When H bound to the Ta vacancy in trigonal Ta2N (P-31m) (H next to 3 Ta and 1 N, including the vacancy's formation, H taken from H2 gas, removed Ta referred to the pure element) is calculated with r²SCAN (remark: not checked against measurements), the solution energy E_sol excluding zero-point energy is 2.02 eV and the ZPE-corrected solution energy is 2.10 eV.

We ran PBEsol on r2SCAN geometries on a tin dopant on a titanium site in hexagonal Ti5Si3 (P63/mcm) (the lowest of the inequivalent sites) (remark: not checked against measurements) and found that its solution energy of Sn relative to bulk Sn and bulk Ti is 1.97 eV.

When one HCl molecule in amorphous phosphosilicate with a 1:8 phosphorus-to-silicon atom ratio (represented by Si32P4O74) (at one cell's lowest site, centred 3.22 Å from the nearest atom of the undisturbed glass, closest contact H to O 1.96 Å) is calculated with r2SCAN+rVV10 (remark: not checked against measurements; the glass is a bond-switching model; for the intact gas, which may also react with the glass), the E(host + dissolved gas) − E(host) − E(free gas) is -0.47 eV and the vibrational zero-point contribution to the solution energy E_sol is 0.05 eV.

When F bound to the Ru vacancy in tetragonal Ru2Al3 (I4/mmm) (F next to 5 Al, including the vacancy's formation, F taken from HF with release of H2, removed Ru referred to the pure element) is calculated with PBEsol on rescaled r2SCAN geometries (remark: not checked against measurements), the solution energy E_sol excluding zero-point energy is 2.00 eV and the solution energy including r2SCAN zero-point energy is 1.92 eV.

We ran PBE0-D3(BJ) on r2SCAN+rVV10 geometries on one Ar atom in amorphous hydrogenated silicon carbonitride (a-SiCN:H) containing 21 at.% hydrogen (Si46N32C26H28 model) (at one cell's lowest site, centred 2.22 Å from the nearest atom of the undisturbed glass, closest contact Ar to H 2.26 Å) (remark: not checked against measurements; the glass is a bond-switching model) and found that its E(host + dissolved gas) − E(host) − E(free gas) is 0.11 eV.

We ran r2SCAN+rVV10 on r2SCAN geometries on an interstitial K in OSG (SiCOH) (a quarter of bridging linkages CH2) (charge +1, Fermi level at mid-gap, mean over cells' lowest sites) (remark: not checked against measurements; the glass is a bond-switching model) and found that its dissolution energy relative to bulk K is -1.80 eV and its solution energy relative to a free potassium atom is -2.71 eV.

When S bound to the Ti vacancy in orthorhombic TiSi2 (Fddd) (S next to 4 Ti and 6 Si, one Si atom moved from its own site to a site of Ti, including the vacancy's formation, S taken from S2 gas, removed Ti referred to the pure element) is calculated with r2SCAN+rVV10 on rescaled r2SCAN geometries (remark: not checked against measurements), the solution energy E_sol excluding zero-point energy is 3.43 eV and the solution energy including r2SCAN zero-point energy is 3.46 eV.

When H bound to the Zr vacancy in hexagonal ZrB2 (P6/mmm) (H next to 1 B, including the vacancy's formation, H taken from H2 gas, removed Zr referred to the pure element) is calculated with PBEsol on rescaled r2SCAN geometries (remark: not checked against measurements), the solution energy E_sol excluding zero-point energy is 5.69 eV and the solution energy including r2SCAN zero-point energy is 5.79 eV.

We ran rev-vdW-DF2 on r2SCAN+rVV10 geometries on one N2 molecule in Si42C10O64 model of amorphous silicon oxycarbide containing 9 at.% carbon and no hydrogen (at one cell's lowest site, centred 3.26 Å from the nearest atom of the undisturbed glass, closest contact N to O 3.16 Å) (remark: not checked against measurements; the glass is a bond-switching model; for the intact gas, which may also react with the glass) and found that its E(host + dissolved gas) − E(host) − E(free gas) is -0.31 eV.

When sulfur in an interstitial position in cubic Cu (Fm-3m) (most stable site, S next to 6 Cu, S taken from H2S with release of H2) is calculated with PBEsol on rescaled r2SCAN geometries (remark: not checked against measurements), the solution energy E_sol excluding zero-point energy is 2.86 eV and the solution energy including r2SCAN zero-point energy is 2.79 eV.

We ran r²SCAN on a nickel dopant on a titanium site in tetragonal TiAl3 (I4/mmm) (remark: not checked against measurements) and found that its solution energy of Ni relative to bulk Ni and bulk Ti is 1.41 eV.

When one HF molecule in Si30C10O55H30 model of organosilicate glass (SiCOH) with a methyl-to-silicon ratio of 1:3 (at one cell's lowest site, centred 2.27 Å from the nearest atom of the undisturbed glass, closest contact H to O 1.67 Å) is calculated with PBE0-D3(BJ) on r2SCAN+rVV10 geometries (remark: not checked against measurements; the glass is a bond-switching model), the E(host + dissolved gas) − E(host) − E(free gas) is -0.44 eV.

When molybdenum in an interstitial position in hexagonal Ti2AlC (P63/mmc) is calculated with RPBE on r2SCAN geometries (remark: not checked against measurements), the dissolution energy of Mo, referenced to bulk Mo is 2.20 eV.

We ran r²SCAN on an extra W atom in amorphous TiSi (relaxed from the largest voids, mean over sites) (remark: not checked against measurements; a learned potential made the glass) and found that its dissolution energy relative to bulk W is 0.40 eV.

We ran RPBE on rescaled r2SCAN geometries on iodine in an interstitial position in cubic Al3Sc (Pm-3m) (most stable site, I takes a site of Al and pushes that atom out, I next to 10 Al and 4 Sc, host Al displaced off the lattice sites, I taken from I2 gas) (remark: not checked against measurements; the small cell strains the interstitial, raising its energy) and found that its solution energy E_sol excluding zero-point energy is 5.40 eV and its solution energy including r2SCAN zero-point energy is 5.42 eV.

When copper in an interstitial position in cubic TaC (Fm-3m) is calculated with optB86b-vdW on r2SCAN geometries (remark: not checked against measurements), the dissolution energy of Cu, referenced to bulk Cu is 6.40 eV.

When Ni on Ru's site in RuAl (Pm-3m) (rich limits set by the pure elements or spontaneous vacancies, ignoring other compounds) is calculated with RPBE on r2SCAN geometries (remark: not checked against measurements), the solution energy of Ni under Ru-rich conditions, relative to bulk Ni is -0.29 eV and the solution energy of Ni under Al-rich conditions, relative to bulk Ni is -1.56 eV.

We ran r2SCAN+rVV10 on one H2O molecule in a-Sc2O3 (at one cell's lowest site, centred 1.94 Å from the nearest atom of the undisturbed glass, closest contact H to O 1.26 Å) (remark: not checked against measurements; a learned potential made the glass; bonds of the glass change; for the intact gas, which may also react with the glass) and found that its E(host + dissolved gas) − E(host) − E(free gas) is 0.47 eV and its vibrational zero-point contribution to the solution energy E_sol is 0.08 eV.

When one He atom in a-Al3O3N (at one cell's lowest site, centred 2.18 Å from the nearest atom of the undisturbed glass, closest contact He to Al 2.20 Å) is calculated with r2SCAN on r2SCAN+rVV10 geometries (remark: not checked against measurements; a learned potential made the glass), the E(host + dissolved gas) − E(host) − E(free gas) is 0.40 eV.

We ran PBEsol on r2SCAN geometries on a magnesium dopant on a copper site in tetragonal CuAl2 (I4/mcm) (rich limits set by the pure elements or spontaneous vacancies, ignoring other compounds) (remark: not checked against measurements) and found that its solution energy of Mg under Cu-rich conditions, relative to bulk Mg is 1.67 eV and its solution energy of Mg under Al-rich conditions, relative to bulk Mg is 1.14 eV.

We ran r2SCAN+rVV10 on one Kr atom in amorphous hydrogenated silicon carbonitride (a-SiCN:H) containing 39 at.% hydrogen (Si36N22C28H54 model) (at one cell's lowest site, centred 2.97 Å from the nearest atom of the undisturbed glass, closest contact Kr to H 2.97 Å) (remark: not checked against measurements; the glass is a bond-switching model) and found that its E(host + dissolved gas) − E(host) − E(free gas) is -0.33 eV and its vibrational zero-point contribution to the solution energy E_sol is 0.01 eV.

When one NH3 molecule in silicon (amorphous, hydrogenated, 10 at.% H, cell formula H12Si108) (at one cell's lowest site, centred 2.37 Å from the nearest atom of the undisturbed glass, closest contact N to Si 2.13 Å) is calculated with r2SCAN on r2SCAN+rVV10 geometries (remark: not checked against measurements; a learned potential made the glass), the E(host + dissolved gas) − E(host) − E(free gas) is 0.12 eV.

We ran r2SCAN on r2SCAN+rVV10 geometries on one Kr atom in a-Al2O3 (at one cell's lowest site, centred 2.5 Å from the nearest atom of the undisturbed glass, closest contact Kr to O 2.72 Å) (remark: not checked against measurements; a learned potential made the glass; bonds of the glass change) and found that its E(host + dissolved gas) − E(host) − E(free gas) is 2.59 eV.

We ran DD-PBE0 on r2SCAN geometries on an extra In atom in organosilicate glass (SiCOH) with one methyl group to each Si (charge +2, Fermi level at mid-gap, mean over cells' lowest sites) (remark: not checked against measurements; the glass is a bond-switching model) and found that its solution energy relative to a free indium atom is 1.87 eV.